Computed values

Formula	Case	Method	Remark	Result
Si(100)-(2×1):H with one H on each dimer atom	etch step H2O2(g) → H2O (near the surface, with no covalent bond to it) + O (on the site's own Si and its neighbour Si), with the surface's Si-Si (the named bond) parted (the first reaction of H2O2 near the Si-Si dimer bond of (*Si)2(*SiH)Si(OH)), simulation cell with a 1.18 nm² cross-section parallel to the surface	r2SCAN+rVV10	not checked against measurements	adsorption energy before reaction (negative if bound) -0.42 eV; reaction energy (from the separated reactants to the product) -5.80 eV
hydroxylated α-cristobalite SiO2(101) (4.9 OH/nm², single silanols)	etch step (*O)3SiCl + HCl(g) → (*O)2SiCl2 + *OH (HCl breaking the Si-O back bond), computational cell spanning 1.63 nm² in the surface plane	HSE06-D3(BJ)//r2SCAN+rVV10	not checked against measurements	adsorption energy before reaction (negative if bound) -0.36 eV; reaction energy (from the separated reactants to the product) 0.90 eV; reaction energy (from the separated reactants to the product, at the best site found) 0.11 eV
Si0.5Ge0.5(001)-2×1 with H surface coverage, in-plane lattice constant fixed to that of Si (ε = −2.0%)	reaction PH3(g) + H* → PH2* + H2(g) (exchange with a surface group; the two bonds swap partners) at a surface Si atom, cell cross-section 2.36 nm² parallel to the surface	rev-vdW-DF2//r2SCAN+rVV10	not checked against measurements; one random arrangement of the alloy	adsorption energy before reaction (negative if bound) -0.21 eV; reaction energy (from the separated reactants to the separated products) -0.31 eV; reaction energy (from the separated reactants to the adsorbed products, before desorption) -0.35 eV; desorption energy of the gaseous product 0.04 eV